First-principles data

Q: What does r²SCAN+rVV10 give for the band of the Si-H stretch of SiH bonded to C and two Si (one mode per cell) at the reacting site after the step SiH4(g) → SiH3* + H* (at the two atoms of one dimer (bare Si and bare C)) on (2×1) reconstruction of clean Si(001) (2.4 nm² cell) (remark: not checked against measurements; the structure has an imaginary mode, so may not be a minimum; the product may have lower forms)?
A: The out-of-plane IR intensity per cell is 9.5 km/mol.

Q: What does LAK on r²SCAN geometries give for an O atom (bonded to 1 In, 1 Ga and 2 Zn; 3.80 Å from the defect) at interstitial H (charge -1; as a hydroxyl; nearest metals Zn at 2.3 Å, In at 2.4 Å, In at 2.5 Å, In at 3.0 Å and In at 3.2 Å) in amorphous indium gallium zinc oxide with an atomic ratio of In:Ga:Zn = 3:1:1 (remark: such values missed their lab check; a learned potential made the glass; it may ionize in a larger cell; metals trap two of the electrons, and in HSE06 such forms are almost never as stable as charge +1)?
A: The C_Q(¹⁷O) is -2.33 MHz.

Q: What does r²SCAN give for magnesium fluoride (P42/mnm, tetragonal) (rutile-type structure, in tension along [100], other stresses relaxed)?
A: The strain energy at 15% tensile strain is 60.1 meV per atom, the strain energy at 17.5% tensile strain is 80.5 meV per atom, the strain energy at 20% tensile strain is 102.8 meV per atom, the strain energy at 22.5% tensile strain is 126.4 meV per atom, the strain energy at 25% tensile strain is 150.7 meV per atom and the strain energy at 27.5% tensile strain is 175.1 meV per atom.

Task: estimate the r²SCAN+rVV10 result for a single Mn adatom on Ir(100).
Answer: d_min(adatom–Ir) at the saddle point of the lowest-energy hopping path 2.47 Å, height h at the TS of the most favorable hop, above the top atom of the clean surface 2.04 Å, atoms-in-molecules (AIM) charge at the saddle point of the minimum-barrier hop 0.82 e and adatom local spin magnetic moment, magnitude, by Hirshfeld analysis at the saddle of the minimum-barrier hop 4.60 μB

Task: estimate the rev-vdW-DF2 result for I-precovered Mo(110) (5.3 I per nm²) with adsorbed CH2CH2OH (1.12 nm² cell).
Answer: adsorbate net charge from Bader charge analysis -0.49 e, change in surface work function after adsorption -0.32 eV and highest adsorbate normal-mode frequency (harmonic approximation) 3560 cm⁻¹

Task: estimate the CCSD(T)//ωB97X-D3(BJ) result for the vapor-phase exchange reaction of Nb(CH3)3Cl2 with SiH3N(CH3)2 yielding Nb(N(CH3)2)(CH3)3Cl and SiH3Cl (remark: not checked against measurements).
Answer: ΔH_r(T = 298 K) 11.1 kJ mol⁻¹

Q: What does r²SCAN give for a H–Ti defect pair (H(i)–Ti(Si)) in 4H-silicon carbide (P63mc, hexagonal) (4H polytype, charge +1, on the Si site with 4 C at 1.88 to 1.89 Å) (remark: such values missed their lab check)?
A: The C 1s binding energy shift from the defect-free crystal in the initial-state approximation, for one atom 2.0 Å from the defect centre (lower value of 2 site types at this distance) is 0.23 eV, the C 1s BE shift vs. defect-free bulk in the initial-state approximation (single atom 2.0 Å from the defect centre, higher-valued of 2 environments at this distance) is 0.69 eV, the initial-state C 1s core-level binding-energy shift relative to the perfect crystal, averaged over 2 atoms 2.1 Å from the defect center is 0.19 eV, the C 1s E_B(defective) − E_B(pristine) in the initial-state picture for an atom 3.1 Å from the defect centre is 1.70 eV, the initial-state C 1s core-level binding-energy shift relative to the perfect crystal, averaged over 2 atoms 3.5 Å from the defect center is 0.35 eV and the initial-state C 1s core-level binding-energy shift relative to the perfect crystal, averaged over 2 atoms 6.0 Å from the defect center is 0.43 eV.

Task: estimate the r²SCAN+rVV10 result for polar orthorhombic (Pca21) Hf0.5Zr0.5O2 with La on 12.5% of the cation sites and compensating vacancies on 3.12% of the O sites ((001) film at +2% biaxial strain, one quasi-random Hf14Zr14La4O62 cell, uniform polarization reversal with oxygen crossing the cation planes, through Pbcm) (remark: the polar phase is strongly distorted; includes an atom's hop to another site).
Answer: average displacement of the anions with respect to the cations 0.872 Å and effective charge per anion over the polarization reversal path -2.04 e